First-principles data

Formula & System & Theory & Remark & Stable charge state at the VBM of 4H-SiC [e] & Stable charge state at the CBM of 4H-SiC [e] \\
\hline
near-interface carbon interstitial in Al2O3/4H-SiC(0001) & 1.0 Å into the amorphous Al2O3 from interface 1, the Si face, (0001), of 4H-SiC against Al2O3, bonded to 1 O + 1 Si at charge +2, bonded to 1 Al + 1 H + 1 O + 1 Si at charge -2 & HISS & one site in one model; shallow levels aren't counted; includes a wider rearrangement of the stack; the defect moves or rebonds away from this site & 2 & -2 \\
silicon dangling bond (three carbon neighbors) with added oxygen near the interface between SiO2 and the polar faces of 4H-SiC (model 3) & 0.7 Å deep in 4H-SiC, interface 1, Si-face (0001) 4H-SiC/SiO2 & TASK & one site in one model; shallow levels aren't counted; a lower structure may be missing & 0.00 & -1 \\